Crystal  Symmetry  System  Theory  Remark  Result  observed
Si2TaTi  #187  +2.4% uniaxial deformation along [001]  r²SCAN  -  lowest zone-center optical phonon frequency (negative if imaginary) 138.3 cm-1  -
Al4Ru3Ti7  #99  -  MACE-MPA-0 (machine-learned potential)  -  lowest zone-center optical phonon frequency (negative if imaginary) 48.37 cm-1  -
InN  -  -  PET-OMat-S+D3(BJ) (machine-learned potential)  -  lowest zone-center optical phonon frequency (negative if imaginary) 90.72 cm-1  -
AlB2  P6/mmm  +2.25% biaxial strain in the (10-10) plane  GGA-PBEsol  -  lowest zone-center optical phonon frequency (negative if imaginary) 250.7 cm-1  -
C6Cs2IrLiN6  #225  +3.6% (001) biaxial strain, out-of-plane dimension fixed  GGA-PBEsol  -  lowest zone-center optical phonon frequency (negative if imaginary) -38.76 cm-1; average high-frequency dielectric constant 2.596; polarization-averaged long-wavelength refractive index 1.611; birefringence Δn (ne − no) -0.001  -
C2TaTi  #59  +3% shear, axes [001] and [100]  PET-MAD-S 1.6 (machine-learned potential)  -  lowest zone-center optical phonon frequency (negative if imaginary) 103.3 cm-1  -
Bi2LaLi3  #164  +1% equibiaxial strain in (0001)  PBE+D3(BJ)  -  lowest zone-center optical phonon frequency (negative if imaginary) 66.48 cm-1  -
As2F12KRb  #2  -  PET-MAD-S 1.6 (machine-learned potential)  -  lowest zone-center optical phonon frequency (negative if imaginary) 47.64 cm-1  -
HfS2Se2Sn  #156  -  PBE+D3(BJ)  -  lowest zone-center optical phonon frequency (negative if imaginary) 23.95 cm-1  -
Al2SeS  -  sheet  PET-OMAD-S (machine-learned potential)  -  lowest zone-center optical phonon frequency (negative if imaginary) 63.66 cm-1  -
Al2BaO6Zr  #44  -  rigid-ion Morse (force field)  -  lowest zone-center optical phonon frequency (negative if imaginary) -178.7 cm-1  -
BaO6SrTi2  #123  -1.5% uniaxial deformation along [001]  GGA-PBE  -  lowest zone-center optical phonon frequency (negative if imaginary) -196.2 cm-1; average high-frequency dielectric constant 6.528; polarization-averaged long-wavelength refractive index 2.555  Ba0.5Sr0.5TiO3 (alloy, Pm-3m): electronic permittivity = 5.37 (298 K, square of refractive index, film deposited at 0% OMR, refractive index squared), refractive index = 1.97 (film, at 800 nm)
CdCr2S4 thiospinel  -  -0.5% equibiaxial strain in (001)  r²SCAN  -  lowest zone-center optical phonon frequency (negative if imaginary) 96.00 cm-1  -
BaCl2  P-62m  -  SevenNet-l3i5+D3(BJ) (machine-learned potential)  -  lowest zone-center optical phonon frequency (negative if imaginary) 37.45 cm-1  -
B4FeNi3  #8  -  SevenNet-0 (machine-learned potential)  -  lowest zone-center optical phonon frequency (negative if imaginary) 105.4 cm-1  -
low cristobalite (O2Si)  -  -  LDA  -  lowest zone-center optical phonon frequency (negative if imaginary) 60.40 cm-1  -
hcp Ti  -  -1% equibiaxial strain in (0001)  GGA-PBE  -  lowest zone-center optical phonon frequency (negative if imaginary) 128.5 cm-1  -
hcp Rh  P63/mmc  +0.8% uniaxial strain along [11-20]  PET-OMat-S (machine-learned potential)  -  lowest zone-center optical phonon frequency (negative if imaginary) 134.8 cm-1  -
CrKO2  #166  -  PET-OMat-S (machine-learned potential)  not the ground state  lowest zone-center optical phonon frequency (negative if imaginary) 126.9 cm-1  -
NbSe2  -  sheet, on the lattice of MoSe2  GGA-PBE  -  lowest zone-center optical phonon frequency (negative if imaginary) 124.9 cm-1  -
BOScTa  #187  -  MACE-MPA-0 (machine-learned potential)  -  lowest zone-center optical phonon frequency (negative if imaginary) 81.87 cm-1  -
SnC3Si  R3m  -  PET-MAD-S 1.6 (machine-learned potential)  -  lowest zone-center optical phonon frequency (negative if imaginary) 76.00 cm-1  -
CrMoO6  #123  -  SevenNet-0 (machine-learned potential)  -  lowest zone-center optical phonon frequency (negative if imaginary) -477.1 cm-1  -
NaOSY  #25  -  SevenNet-0+D3(BJ) (machine-learned potential)  -  lowest zone-center optical phonon frequency (negative if imaginary) 88.06 cm-1  -